thermal ALD of Rh on Rh(211) from [RhCl(PF3)2]2, then O2, then H2, doses: 10 Pa for 2 s then 100 Pa for 10 s then 100 Pa for 10 s, with 5 s purges
functional: a mean-field microkinetic model on optB88-vdW//rev-vdW-DF2 (worse than guessing on published processes)
remark: this model missed its lab check; every site acts as a step edge in the model; saturation is unsure, as dense layers rebuild the surface; self-limited growth; not yet steady
net growth per cycle (GPC) of Rh at 200 °C: 4.8 atoms/nm²